Simulation summary

formula, symmetry, case, functional, result
Fe15Ni, Pm-3m, "Co substituting for Fe (site 4 of 4), 1 in 30", DFT (PBEsol), density of states within about 0.4 eV of the Fermi energy 0.989 states/eV per atom; degree of spin polarisation around E_F 10.00 %; total magnetization of the cell 69.23 μ_B; largest on-site spin moment 2.363 μ_B
rhombohedral Rh3Cu5, R-3m, "Rh_Cu⁰ defect (site 2 of 3), 32-atom supercell", DFT (PBEsol), density of states within about 0.4 eV of the Fermi energy 0.978 states/eV per atom
Ni3Cu2Al, C2/m, -, HISS, density of states within about 0.4 eV of the Fermi energy 0.233 states/eV per atom
MnAl6, Cmcm, "Si substituting for Al (site 2 of 3), 2.78% Si", hybrid DFT (HSE06), density of states within about 0.4 eV of the Fermi energy 0.223 states/eV per atom